Computed values

PBEsol on HSE06 geometries predicts that the C_{O}–Sc_{Zr} center in monoclinic ZrO₂ (#14) (charge 0, spin 1/2, on the O site with 3 Zr at a mean 2.09 Å, about C1 symmetry, nucleus: Zr with 6 O at 2.11 to 2.29 Å and 1 C at 2.22 Å, 2.22 Å from the atom with the most spin) (remark: this charge is never the stable one; the isotropic part lacks core polarization) has a b(⁹¹Zr) (axial hf coupling, A∥ = a + 2b) of -4.80 MHz.
HSE06 predicts that the La_{Zr}–Hᵢ center in ordered Hf₀.₅Zr₀.₅O₂ (#7) (polar orthorhombic phase, Hf and Zr in alternate (001) planes, charge -1, spin 1/2, about C1 symmetry, nucleus: Zr with 7 O at 2.08 to 2.21 Å, 3.29 Å from the atom with the most spin) (remark: hardly checked against measurements for such a metal; this charge is never the stable one; the orbital term is left out, and may be large; the isotropic part lacks core polarization) has a b(⁹¹Zr) (axial hf coupling, A∥ = a + 2b) of -3.84 MHz.